Simulation summary

* O vacancy close to the o-Hf₀.₅Zr₀.₅O₂(100)/a-SiO₂ heterointerface, depth 3.0 Å into o-Hf₀.₅Zr₀.₅O₂ measured from interface 1, 2 Hf + 2 Zr coordination: HSE06 hybrid DFT (remark: one site in one model; this method missed its lab check) trap level E_t(+1/0) referenced to E_V of orthorhombic Hf₀.₅Zr₀.₅O₂ 4.14 eV, transition level below conduction band of orthorhombic Hf0.5Zr0.5O2 (+1/0) 1.43 eV, E_t − E_v (+1/0), a-SiO₂ 4.74 eV, trap depth below the conduction band of amorphous SiO₂, +1/0 transition 2.73 eV, trap level E_t(0/-1) referenced to E_V of orthorhombic Hf₀.₅Zr₀.₅O₂ 5.08 eV, transition level below conduction band of orthorhombic Hf0.5Zr0.5O2 (0/-1) 0.48 eV